First-principles data

Task: estimate the r2SCAN+rVV10 result for H2O adsorbed on a full inhibitor layer of pivalic acid (bound by tBuCOOH + OH* → C5H9O2* + H2O; 3.3 per nm²) on a-HfO$_2$ with a surface OH coverage of 6.7 per nm² (slab cell with a surface area of 1.19 nm²) (remark: one patch of a glass that a learned potential made).
Answer: shortest distance from the molecule's O to the surface's Hf 2.34 angstrom, shortest distance from the molecule's H to the surface's O 1.87 angstrom and total Bader charge of the adsorbed molecule 0.02 e